Calculated properties

DFT (PBEsol) run on single Co adatom on 3% biaxially tensile-strained Ti(0001) (remark: the same calculation in r2SCAN+rVV10 missed its lab check on metal adatoms; the adatom is metastable, as it's lower once it enters or rearranges the surface; functionals disagree on its spin) finished: adsorption energy from the free atom (negative if bound) = -5.741 eV
RPBE run on single molybdenum adatom on Al(111) whose surface layer is a quarter Ge (remark: the same calculation in r2SCAN+rVV10 missed its lab check on metal adatoms; the adatom is metastable, as it's lower once it enters or rearranges the surface; functionals disagree on its spin; the added element's arrangement is assumed) finished: adsorption energy from the free atom (negative if bound) = -2.930 eV
rev-vdW-DF2 run on one In atom adsorbed on Si(111) with each topmost Si atom capped by a single F (remark: the same calculation in r2SCAN+rVV10 missed its lab check on metal adatoms; an idealized termination) finished: adsorption energy from the free atom (negative if bound) = -1.750 eV
r2SCAN+rVV10 run on single Mg adatom on the Ag(100) surface (remark: this method missed its lab check on metal adatoms) finished: adsorption energy from the free atom (negative if bound) = -1.701 eV
r2SCAN+rVV10 run on single Hf adatom on the Ni(100) surface (remark: this method missed its lab check on metal adatoms) finished: adsorption energy from the free atom (negative if bound) = -7.035 eV
RPBE run on single Sb adatom on the Rh(110) surface (remark: not checked against measurements) finished: adsorption energy from the free atom (negative if bound) = -4.582 eV
DFT (PBEsol) run on isolated Al adatom on Au(111) under 1.5% biaxial compressive strain (remark: the same calculation in r2SCAN+rVV10 missed its lab check on metal adatoms) finished: adsorption energy from the free atom (negative if bound) = -3.641 eV
r2SCAN+rVV10 run on one Bi atom adsorbed on θ-TaN(0001) with NH occupying every site of the next N layer (remark: this method missed its lab check on metal adatoms; it has partly or wholly broken a bond of the surface; the program warned about an electronic state; the slab's magnetism may be an artefact; an idealized termination) finished: adsorption energy from the free atom (negative if bound) = -0.760 eV
r2SCAN+rVV10 run on single Pt adatom on 3% biaxially tensile-strained Co(0001) (remark: this method missed its lab check on metal adatoms) finished: adsorption energy from the free atom (negative if bound) = -5.483 eV
r2SCAN+rVV10 run on a single Hf adatom on Pd(111) (remark: this method missed its lab check on metal adatoms; the slab's magnetism may be an artefact) finished: adsorption energy from the free atom (negative if bound) = -7.753 eV
RPBE run on single Ir adatom on the Re(0001) surface (remark: the same calculation in r2SCAN+rVV10 missed its lab check on metal adatoms) finished: adsorption energy from the free atom (negative if bound) = -6.064 eV
r2SCAN+rVV10 run on single Cu adatom on the Nb(100) surface (remark: this method missed its lab check on metal adatoms) finished: adsorption energy from the free atom (negative if bound) = -3.906 eV
RPBE run on a single Al adatom on Cu(100) under 1.5% of biaxial tension (remark: the same calculation in r2SCAN+rVV10 missed its lab check on metal adatoms) finished: adsorption energy from the free atom (negative if bound) = -3.057 eV
r2SCAN+rVV10 run on single V adatom on the Ru(101̄0) surface (remark: this method missed its lab check on metal adatoms; the slab's magnetism may be an artefact) finished: adsorption energy from the free atom (negative if bound) = -5.077 eV
rev-vdW-DF2 run on a single In adatom on bare β-Si3N4(0001) (remark: the same calculation in r2SCAN+rVV10 missed its lab check on metal adatoms; the adatom is metastable, as it's lower once it enters or rearranges the surface; the surface is metastable, as it has a lower form) finished: adsorption energy from the free atom (negative if bound) = -2.892 eV
DFT (PBEsol) run on a single Ag adatom on W(110) under 3% of biaxial compression (remark: the same calculation in r2SCAN+rVV10 missed its lab check on metal adatoms) finished: adsorption energy from the free atom (negative if bound) = -3.066 eV
r2SCAN+rVV10 run on single Pb adatom on monolayer h-BN (remark: this method missed its lab check on metal adatoms) finished: adsorption energy from the free atom (negative if bound) = -0.527 eV